Computed values

[PBEsol+U] trigonal TlIrCrO6 (P312) (remark: doubtful): magnetic moment = 0.1 Bohr magnetons per atom
[DFT-PBEsol] HfSi (Cmmm): density of electronic states g(E) within roughly 0.2 eV on either side of the Fermi level = 0.426 states/eV per atom, ⟨v_F⟩ = 5.202 10⁵ m/s